NaRu(CO3)2 (#148) by r2SCAN -> net magnetization 0.00 Bohr magnetons per atom
ScRuPdAl (#47) by r2SCAN -> volume-normalised absorption cross-section of a small spherical particle in water over 400–700 nm 15 μm²/μm³, volume-normalised absorption cross-section of a small spherical particle in water over 700–1350 nm 4.4 μm²/μm³
Ca2CuPo4O10Cl2 (P-1) by r²SCAN+U -> hull distance 0.0 meV atom⁻¹, D_calc 6.07 g/cc, spin-orbit-corrected formation energy per atom -1.528 eV atom⁻¹
BaSr2(AsO4)2 (#166) by r2SCAN -> 5p orbital population per Ba atom (occupied states) 5.9, barium 5p band centre (filled states only, valence band top at zero) -9.55 eV, 4s orbital population per As atom (occupied states) 0.5, arsenic 4s band centre (filled states only, valence band top at zero) -7.41 eV, 4p orbital population per As atom (occupied states) 1.2, arsenic 4p band centre (filled states only, valence band top at zero) -4.00 eV
RbOCN (Ima2) by r2SCAN -> n-type DOS effective mass 0.57 m₀, N_C (300 K) 1.1e+19 per cm³, ΔE to next CB 2.30 eV, hole mass 4.2 m₀, hole density-of-states effective mass 5.1 m₀, effective density of states at the valence band edge at room temperature 2.9e+20 per cm³
TlGeSbO6 (#163) by r²SCAN shifted to the HSE06 gap -> computed onset–gap separation (E_onset − E_gap) 0.17 eV, photon energy at which the direct absorption coefficient reaches 10 μm⁻¹ 4.18 eV, direct optical absorption coefficient α at λ = 589 nm 0.00 per μm, ideal solar conversion efficiency of a 0.5 micron thick PV cell without phonon-assisted absorption 12.3 %
Sc2Ru3Al (#65) by r2SCAN -> 3d orbital population per Sc atom (occupied states) 1.8, centroid of the occupied Sc 3d PDOS (E_F = 0) -1.95 eV, 4d orbital population per Ru atom (occupied states) 7.6, centroid of the occupied Ru 4d PDOS (E_F = 0) -1.78 eV, 3p orbital population per Al atom (occupied states) 2.1, centroid of the occupied Al 3p PDOS (E_F = 0) -3.01 eV
Rb2NaCrCl6 (#225) by r²SCAN+U+rVV10 -> mean-field ordering temperature 2.9 K, asymptotic Curie temperature -8.7 K, bandwidth of the spin-wave dispersion 0.99 meV, max. magnon speed 0.76 km s⁻¹
Pd3Pt2Ag (#123) by r2SCAN -> electric field gradient V_zz at Ag -1.37 ×10²¹ V/m², asymmetry parameter of the electric field gradient at Ag 0.00
C24H22K2O12P4 (P-1) by HSE06 -> computed E_g^dir 3.92 eV, computed energy gap including spin-orbit interaction 3.92 eV
Co2Rh3 (C2/m) by r2SCAN -> density of electronic states at ε_F 1.12 per eV per atom
ZrCrB4 (Pbam) by r2SCAN (remark: metallic, and in good metals electrons carry most of the heat) -> ratio of bulk modulus to shear modulus 1.12, speed of sound (longitudinal) 9.75 km s⁻¹, shear wave velocity 6.23 km s⁻¹, mean acoustic wave velocity 6.84 km s⁻¹, θ_Debye 978 K, κ_min 2.8 W/m-K